Formula  Symmetry  Case  Method  H–Ti bond length at the defect [Å]
MgO  Fm-3m  Ti on Mg's site next to interstitial H, charge -1, C3v symmetry  HSE06 at r2SCAN's lattice  1.689